{"formula": "surface reaction NCHCHN_ads → CHCHN_ads + N_ads on NiAl(110), Al/Ni termination", "xc": "rev-vdW-DF2", "TS N···C distance (bond cleavage) [Å]": 2.13, "magnitude of the TS imaginary frequency with the slab atoms held fixed [cm^-1]": 356, "net adsorbate charge at the transition state from Bader analysis [e]": -3.21, "ΔZPE‡ (forward) [eV]": -0.08}
{"formula": "Si", "case": "N_Si–O_i center, charge 0, spin 1/2, about C1 symmetry, nucleus: Si with 4 Si at 2.35 to 2.36 Å, 5.84 Å from the atom with the most spin", "xc": "PBEsol on HSE06 geometries", "net unpaired spin inside the atomic Voronoi polyhedron [electrons]": 0.019}
{"formula": "3C-SiC", "sg": "F-43m, No. 216", "case": "V_C–V_Si center, lowest formation energy configuration for each q", "xc": "DFT-HSE06", "remark": "not checked against measurements", "defect level E(0/-1) − Ev, hydrostatic strain with ΔV/V₀ = -1.5% [eV]": 2.119, "defect level E(0/-1) − Ev, hydrostatic strain with ΔV/V₀ = +1.5% [eV]": 2.109, "charge transition level ε(0/-1) relative to the VBM at -2% biaxial strain in the (001) plane, most favorable defect orientation [eV]": 1.943, "charge transition level ε(0/-1) relative to the VBM at +2% biaxial strain in the (001) plane, most favorable defect orientation [eV]": 1.867, "ε(0/-1) − E_VBM for the lowest-energy orientation under [110] uniaxial stress at -1% strain [eV]": 2.034, "ε(0/-1) − E_VBM for the lowest-energy orientation under [110] uniaxial stress at +1% strain [eV]": 2.066}
{"formula": "monoclinic HfO2(-111) fluorinated to 18.3 F atoms/nm²", "case": "F atom (bonded to Hf of the surface) of reacted F2 (split into 2 × F (on Hf)), at a coverage of 0.76/nm²", "xc": "HSE06 ΔSCF on r2SCAN+rVV10 geometries", "remark": "not checked against measurements; the surface is metastable, as it has a lower form; other products may be lower", "F 1s CLS vs. F-bonded F in gas-phase F2 [eV]": -4.27}
{"formula": "gas-phase reaction Ti(OtBu)4 → Ti(OH)(OtBu)3 + Me2C=CH2", "xc": "transition-state theory on r2SCAN-D4//PBE0-D3(BJ)", "remark": "not checked against measurements", "common logarithm of the unimolecular rate coefficient in the high-pressure limit (s⁻¹), 200 °C": -9.1, "common logarithm of the unimolecular rate coefficient in the high-pressure limit (s⁻¹), 300 °C": -5.1, "common logarithm of the unimolecular rate coefficient in the high-pressure limit (s⁻¹), 400 °C": -2.2}
{"formula": "AlMe2Cl adsorbed on Si0.5Ge0.5(100)-(2×1), with one Cl on each dimer atom", "case": "associative (non-dissociative) adsorption at 0.82 nm⁻²", "xc": "RPA@PBEsol//r2SCAN+rVV10", "remark": "not checked against measurements; one random arrangement of the alloy; counts from the monomer, though the vapour can be largely dimers; at best metastable, as a reacted form is lower in r2SCAN+rVV10", "adsorption energy (negative if bound) [eV]": -0.38}
{"formula": "bare TiN(100)", "case": "intact adsorbed pyridine, coverage 0.86 per nm²", "xc": "r2SCAN on r2SCAN+rVV10 geometries", "work function of the adsorbate-covered surface [eV]": 3.19}
{"formula": "reaction Ir(Me-amd)(CO)2(g) + 1/2 [AlI3]2(g) → IrAl(s) + CH3NC(CH3)NCH2(g) + 2 CO(g) + 1/2 H2(g) + 3/2 I2(g)", "case": "Me-amd: N,N'-dimethylacetamidinate", "xc": "ωB97M(2) with measured sublimation enthalpies and rev-vdW-DF2's formation energy of the solid", "remark": "the same calculation in ωB97M-V missed its lab check", "ΔH_rxn(298 K) [eV]": 4.37}
{"formula": "InGaZnO4 (amorphous, low density, 5.24 g/cm³)", "case": "Zn atom (neighbours O at 1.90, 1.95, 2.03 and 2.30 Å; H at 1.76 Å; nearest metal Ga at 2.90 Å; 1.76 Å from the defect) at interstitial H (charge 0; as H on metal; nearest metals Zn at 1.8 Å, In at 2.7 Å, In at 3.0 Å, Zn at 3.4 Å and Zn at 3.5 Å)", "xc": "HSE06 on r2SCAN geometries", "remark": "a learned potential made the glass; the isotropic part lacks core polarization; this form is never the stable one in HSE06", "contact hyperfine coupling to the Zn-67 nucleus [MHz]": -24.4, "⁶⁷Zn hyperfine coupling Axx (smallest-magnitude principal value) [MHz]": 0.7, "⁶⁷Zn hyperfine principal value (intermediate in magnitude) [MHz]": -31.7, "largest-magnitude ⁶⁷Zn A-tensor principal component [MHz]": -42.1}
{"formula": "EtCp + O → cyclo[C(CHCH3)CHCHCHCH] + OH (all species adsorbed on Co(0001))", "xc": "r2SCAN+rVV10//rev-vdW-DF2", "remark": "the same calculation in rev-vdW-DF2 missed its lab check", "activation energy relative to the separately adsorbed reactants [eV]": 0.94}
{"formula": "cleavage of acac* into CH3C(O)CHC(CH2)O* and H* on Co/Si-terminated CoSi(100)", "case": "acac: acetylacetonate", "xc": "optB88-vdW//rev-vdW-DF2", "remark": "not checked against measurements", "reaction energy relative to isolated adsorbed species, without coadsorbate interactions [eV]": 0.09}
{"formula": "wurtzite GaN with 33.3% La on the cation sublattice", "case": "(0001) film, -1% biaxial strain, one Ga32La16N48 SQS", "xc": "DFT-r2SCAN", "remark": "not checked against measurements", "stiffened longitudinal acoustic velocity along c [km/s]": 5.88}